Simulation summary

paired Nb_W and Cl_S substitutionals at adjacent sites in free-standing monolayer 2H-WS2 was studied in r2SCAN+rVV10+SOC (remark: such values missed their lab check), where its acceptor level (0/-) above E_v equals 2.01 eV, its acceptor level (0/-) below E_c equals -0.30 eV and its defect level ε(0/-1) with respect to the vacuum level equals -3.71 eV.
An H atom (neighbours Ga at 1.65 Å (which has 4 O), In at 2.20 Å (5 O); nearest O at 2.55 and 2.75 Å) at an O vacancy holding one H (charge -1; as H on metal; the missing O was bonded to 1 In and 2 Ga; nearest metals Ga at 1.8 Å, Ga at 2.0 Å, In at 2.4 Å, Ga at 2.8 Å and In at 3.1 Å) in indium gallium oxide (amorphous, 2 In per 1 Ga) was studied in HSE06 on r2SCAN geometries (remark: such values missed their lab check, which had only other elements; a learned potential made the glass; it may ionize in a larger cell; metals trap two of the electrons, and in HSE06 such forms are almost never as stable as charge +1), where its ²H quadrupole coupling C_Q (eQV_zz/h) equals 0.068 MHz and its EFG asymmetry parameter η equals 0.12.
Within r2SCAN+rVV10, Pd3 cluster on Ir(111) (lowest-energy flat-lying configuration) is found to have a minimum intra-cluster Pd-Pd bond length of 2.78 Å, a shortest interatomic distance to Ir in the surface of 2.63 Å, a cluster net charge from Bader analysis of 0.03 e, a m_s of the cluster (Hirshfeld, net) of 0.0 μ_B and a cluster adhesion energy referenced to the unrelaxed gas-phase cluster in its supported shape (positive means bound) of 9.04 eV.
The etch step *AlF + HF(g) → *AlF-F + H (on 1 N) (HF splitting its H-F bond) on AlN(0001) at 0.75 monolayer F coverage (per outermost Al atom) (at a site with one Al that starts bonded to F at 1.67, N at 1.91, N at 1.93 and N at 1.93 Å, 1.00 nm² cell) was studied in r2SCAN+rVV10 (remark: not checked against measurements; a higher saddle may lie on the way; the polar slab has an unscreened field; the saddle covers only a later part of the step; the saddle covers only part of the step), where its back-reaction barrier equals 0.79 eV.
Within transition-state theory on r2SCAN+rVV10 with PBEsol's prefactor, a single Al atom adsorbed on Zr(0001) (remark: this method missed its lab check on barriers; the slab's magnetism may be an artefact; only a scale, as the barrier is under 3 kT) is found to have a site-to-site jump frequency per path along the easiest direction at 400 °C of 2.7e+11 s⁻¹.
Within ωB97M-V/SMD//B3LYP-D4, the second transition state of F⁻-induced Si-Si bond cleavage in the Si cluster model SiF3-SiH2SiH3 in aqueous solution (3 further explicit waters, etchant at 1 mol/L, associative path; at this point: Si-O forms) is found to have a Si–Si(leaving group) Wiberg bond index of 0.86, an intrinsic atomic orbital (IAO) charge on the Si center of 1.69 e, a leaving-silicon IAO charge of 0.10 e and a Wiberg bond index of the forming Si–O bond of 0.13.
The reaction O-H* + O-InMe2* → (O)2InMe* + CH4 (later ligand exchange; following O-H* + InMe3 → O-InMe2* + CH4; the grafted In is bonded to one O and one OH of the surface) on hydroxylated wurtzite ZnO(0001) (5.6 bridging OH nm⁻²) (surface cell area 1.08 nm²) was studied in HSE06-D3(BJ)//r2SCAN+rVV10 (remark: not checked against measurements; may be largely strain; the polar slab has an unscreened field), where its energy change of reaction, final state = separated products equals 0.58 eV, its reaction energy, final state = products on the surface before desorption equals 0.32 eV and its desorption energy of the gaseous product equals 0.25 eV.
Within r2SCAN+rVV10//rev-vdW-DF2, NO/Ti5Si3(0001) with mixed Si/Ti termination (remark: the same calculation in rev-vdW-DF2 missed its lab check; run without spin, with rev-vdW-DF2's change with spin added; the program warned about an electronic state) is found to have an energy of adsorption (negative = exothermic) of -4.82 eV and an energy of formation from NH3(g), H2O(g) and H2(g) of -0.36 eV.
Within DFT (r2SCAN), a defect pair of Ga-site B and Ga-site Mg (B_Ga–Mg_Ga) in zinc-blende gallium monoarsenide (F-43m) (charge -1, Cs symmetry, atom: the defect's Mg, with 4 As as neighbours) is found to have a maximum eigenvalue of the atom's 3×3 on-site Hessian block (all other atoms frozen) of 7.69 eV/Å², an on-site IFC (intermediate axis, other atoms fixed) of 7.62 eV/Å² and a self-force constant along the softest principal axis with the rest of the lattice frozen of 7.04 eV/Å².
F on O's site next to a vacancy of O in alpha-quartz SiO2 (P3221) (net spin 0 μB at charge +3 and 1 μB at charge +2, in a metastable form at charge +2) was studied in DFT (r2SCAN) (remark: one charge is never the lowest (negative U); the pair isn't bound at some charges; an unsure charge correction; from an extrapolated curve; such values missed their lab check), where its relaxation energy in charge state +2, from the equilibrium geometry of charge state +3 equals 3.64 eV.
Ga on Zn's site next to a vacancy of In in InGaZnO4 (P2/m) (with its cations ordered, on the In site with 6 O neighbours at a mean 2.19 Å, net spin 1 μB at charge -1 and 0 μB at charge -2) was studied in hybrid DFT (HSE06) (remark: from an extrapolated curve; such values missed their lab check), where its relaxation energy in charge state -1, from the equilibrium geometry of charge state -2 equals 1.04 eV and its Huang–Rhys factor in charge state -1, starting from the geometry of charge state -2 equals 32.
Within DFT (r2SCAN), C-site Si impurity at the 90-degree Shockley partial dislocation in C (carbon) (Fd-3m) (Burgers vector 1/6⟨112⟩, line along ⟨110⟩, glide plane (111), core structure: glide set, with the double-period reconstruction, one defect per 10.1 Å of line) is found to have a Si nearest-neighbour distance at the dislocation core (q = 0) of 1.75 Å, a q_Löwdin(Si) at the dislocation core, defect charge q = 0 of 1.19 e, a distance from the dislocation core center to the most stable site, q = 0 of 2.4 Å and a Voronoi excess volume, before segregation, of its most favourable core site at charge 0 of 11.8 %.